| Compound | System | Method | Remark | Bader charge of the Si atom in charge state +3 [e] |
|---|---|---|---|---|
| alpha-GaN | silicon substituting for nitrogen | r²SCAN | may be far off, from a poor partition | 1.35 |